Compound  Symmetry  Method  Volume [A^3/atom]
tetragonal B$_{2}$NP  P$\bar{4}$m2  GFN1-xTB (tight binding)  8.9